DFT results

rev-vdW-DF2 predicts that the transition state for diffusion of Si into the Ir(111) surface (1.7 Si atoms/nm², between its most stable site on the surface and that 2.15 to 4.3 Å deep) (remark: the saddle leads to a state with a displaced host atom) has a vibrational frequency of Si in the fixed host (lower of two modes across the path) of 483 cm⁻¹ and a vibrational frequency of Si in the fixed host (higher of two modes across the path) of 529 cm⁻¹. rev-vdW-DF2 gives the Si adatom on Rh(110) (1.6 Si atoms/nm², most stable site) a vibrational frequency of Si in the fixed host (lowest of three modes) of 128 cm⁻¹, a vibrational frequency of Si in the fixed host (middle of three modes) of 230 cm⁻¹ and a vibrational frequency of Si in the fixed host (highest of three modes) of 311 cm⁻¹.